Compound, Case, Method, Remark, Result
dissociation of adsorbed CH3N(C)CH2CH2NCH3 into adsorbed CH3N(C)CH2CH2NCH2 and H on the Al/Ni-terminated NiAl(110) surface, -, harmonic transition-state theory on optB88-vdW//rev-vdW-DF2, the same calculation in rev-vdW-DF2 missed its lab check on barriers, "decadic logarithm of the forward rate coefficient in s⁻¹ at 200 °C 3.8; decadic logarithm of the forward rate coefficient in s⁻¹ at 300 °C 5.4; decadic logarithm of the forward rate coefficient in s⁻¹ at 400 °C 6.5; 300 °C reverse rate constant per site at unit coverages, log10(k/s⁻¹) 6.0"
aqueous-phase oxidation by Br2 of the Si-H bond in silicon modeled as a SiH(SiH3)2-H cluster, "single-step oxidation in 1 M etchant, 3 extra water molecules treated explicitly", ωB97M-V/C-PCM//B3LYP-D4, "this method missed its lab check; the change with temperature is unreliable; rough, as its top isn't a saddle", log10 of the Eyring rate constant per bond (s⁻¹) at 80 °C and 1 M etchant 4.4